Simulation summary

cubic Ga2MnO4 (Fd-3m)
functional: r²SCAN+U
mean combined spin moment of each Mn atom and the polarization it induces: 5 μB

NiCoPd2Te6 (R3)
functional: DFT (r2SCAN)
mean combined spin moment of each Co atom and the polarization it induces: 1.59 μB

Li4FeSbTe2O12 (P1)
functional: r²SCAN+U
mean combined spin moment of each Fe atom and the polarization it induces: 5 μB

orthorhombic Cr2C (Pnnm)
functional: DFT (r2SCAN)
remark: With all its spins parallel, the crystal lies 76 meV per spin above this order in r2SCAN, which is far less than in the model. So its spins don't follow the model, and none of these values can be relied on
mean combined spin moment of each Cr atom and the polarization it induces: 2.06 μB

weberite CrNiNa2F7
functional: r²SCAN+U
mean combined spin moment of each Ni atom and the polarization it induces: 2 μB
mean combined spin moment of each Cr atom and the polarization it induces: 3 μB

monoclinic NbAg2F8 (C2/m)
functional: DFT (r2SCAN)
mean combined spin moment of each Ag atom and the polarization it induces: 0.50 μB

Cr4RhPd (F-43m)
functional: DFT (r2SCAN)
remark: With all its spins parallel, the crystal lies 30 meV per spin above this order in r2SCAN, which is far less than in the model. So its spins don't follow the model, and none of these values can be relied on
mean combined spin moment of each Cr atom and the polarization it induces: 2.7 μB

monoclinic Cr2CoSe3S (Cm)
functional: DFT (r2SCAN)
mean combined spin moment of each Co atom and the polarization it induces: 2.7 μB

perovskite TiFeO3
functional: r²SCAN+U
mean combined spin moment of each Fe atom and the polarization it induces: 4 μB

orthorhombic FeRb3S3 (Cmce)
functional: DFT (r2SCAN)
mean combined spin moment of each Fe atom and the polarization it induces: 4.72 μB

trigonal GdFe3B4O12 (P3_121)
functional: r²SCAN+U
mean combined spin moment of each Gd atom and the polarization it induces: 7 μB

orthorhombic V2Sr3H2O5 (Immm)
functional: DFT (r2SCAN)
mean combined spin moment of each V atom and the polarization it induces: 2 μB

orthorhombic MgEuF4 (Cmcm)
functional: r²SCAN+U
mean combined spin moment of each Eu atom and the polarization it induces: 7 μB

tetragonal Nb2CuLaO7Br (P4/mmm)
functional: DFT (r2SCAN)
mean combined spin moment of each Cu atom and the polarization it induces: 0.85 μB

rhombohedral MnMgSe2 (R3m)
functional: DFT (r2SCAN)
mean combined spin moment of each Mn atom and the polarization it induces: 4.9 μB

rhombohedral VTaMg2O6 (R3)
functional: r²SCAN+U
mean combined spin moment of each V atom and the polarization it induces: 2 μB

MnInAlTe4 (I-4)
functional: r²SCAN+rVV10
mean combined spin moment of each Mn atom and the polarization it induces: 5 μB

CaLaFeO4 (C2221)
functional: DFT (r2SCAN)
mean combined spin moment of each Fe atom and the polarization it induces: 4.74 μB

cubic WGaRb2F6 (Fm-3m)
functional: r²SCAN+U
mean combined spin moment of each W atom and the polarization it induces: 3 μB

tetragonal Zn4Rh5V (P4/mmm)
functional: DFT (r2SCAN)
mean combined spin moment of each V atom and the polarization it induces: 0.87 μB

orthorhombic VCa2O4 (Pbam)
functional: r²SCAN+U
mean combined spin moment of each V atom and the polarization it induces: 1 μB

BaSrMnWO6 (F-43m)
functional: r²SCAN+U
mean combined spin moment of each Mn atom and the polarization it induces: 5 μB

K3Li2NbF9 (P-3m1)
functional: DFT (r2SCAN)
mean combined spin moment of each Nb atom and the polarization it induces: 1 μB

orthorhombic Ti2NiO5 (Cmcm)
functional: r²SCAN+U
mean combined spin moment of each Ni atom and the polarization it induces: 2 μB